DFT (r2SCAN) predicts that rutile GeO₂ in #136 has a mean electron mass of 0.25 electron masses.

GLLB-SC gives a two-dimensional crystal of InGaS₂ (+0.5% uniaxial strain along the shortest lattice vector) a mean electron mass of 0.28 electron masses.

DFT (LDA) gives LaYSc2O6 in Cm (+1.5% uniaxial strain along [100]) a mean electron mass of 1.38 electron masses.

DFT-PBEsol predicts that ScCu₂GaO₄ in #149 (+3% (0001) biaxial strain) has a mean electron mass of 0.62 electron masses.

DFT-PBEsol predicts that CdMg₃S₄ in #38 has a mean electron mass of 0.25 electron masses.

DFT-PBEsol predicts that CsRbTeI₆ in #216 has a mean electron mass of 0.23 electron masses.

DFT-PBE predicts that beta-Li₃VO₄ (remark: doubtful) has a mean electron mass of 7.21 electron masses.

TPSS predicts that MoSeTe in #186 has a mean electron mass of 0.52 electron masses.

LAK predicts that a sheet of Ga4TeSeS2 has a mean electron mass of 0.22 electron masses.

PBEsol+D3 gives CuGaCl₄ in #65 (at p = 2 GPa) (remark: doubtful: the gap is so narrow that the bands may be inverted) a mean electron mass of 0.47 electron masses.

DFT-PBEsol gives GaAlO₃ in #160 (-2% (0001) biaxial strain) a mean electron mass of 0.35 electron masses.

LAK predicts that alpha-SnSe ([100] axis strained by +1.5%, remaining dimensions unchanged) (remark: doubtful: the k-points may have missed a band edge, or a crossing of bands) has a mean electron mass of 0.23 electron masses.

AM05 predicts that In₂GaAl₂P₅ in #8 (-1% (001) biaxial strain) has a mean electron mass of 0.35 electron masses.

mBJ gives BaSnF₆ in #148 (+1.5% (0001) biaxial strain) a mean electron mass of 0.96 electron masses.

Measurements on CuGaS2 (I-42d) find an electron mass of 0.13 m_e (phase-shift-difference). MS2 predicts that CuGaS2 in P63/mmc has a mean electron mass of 0.30 electron masses.

DFT-PBE predicts that Mg2SSe in P3m1 (at 2 GPa) has a mean electron mass of 0.24 electron masses.

rVV10 predicts that GeInSb₃S₇ in #156 (at the lattice parameters of GeBiSb₃S₇) has a mean electron mass of 0.24 electron masses.

DFT-PBEsol gives pyrophanite (MnTiO3) in R-3 a mean electron mass of 2.25 electron masses.

DFT-PBE gives LiBiO₂ in #166 a mean electron mass of 0.37 electron masses.

DFT-PBEsol predicts that SnGeSi₂O₈ in #47 (+3% (001) biaxial strain) has a mean electron mass of 0.25 electron masses.

DFT-PBE predicts that Zr2HfO6 in P-3m1 (on the lattice of Zr2TiO6) has a mean electron mass of 0.84 electron masses.

rev-vdW-DF2 predicts that CdAlGaS₄ in #82 (-2% (110) biaxial strain) has a mean electron mass of 0.23 electron masses.

optB88-vdW gives Ga₂AlN₃ in #71 (uniaxial strain ∥ [001]: +0.5%) a mean electron mass of 0.28 electron masses.

DFT-PBE gives Sn₂BiTaO₆ in #25 a mean electron mass of 0.63 electron masses.